Simulation summary

1. amorphous InGaZnO$_4$ with a low mass density of 5.53 g cm⁻³, Zn atom (bonded to 4 O; 3.82 Å from the defect) at an O vacancy holding two H (charge +2; as one H on metal and a hydroxyl; the missing O was bonded to 3 In and 1 Ga; nearest metals Ga at 1.9 Å, In at 2.3 Å, In at 2.4 Å, In at 2.6 Å and In at 3.5 Å): r2SCAN (remark: such values missed their lab check; a learned potential made the glass; includes a lasting rearrangement of the glass; the sign means little, as η is near 1) C_Q (e²qQ/h) of ⁶⁷Zn -42.6 MHz, EFG asymmetry parameter η 0.98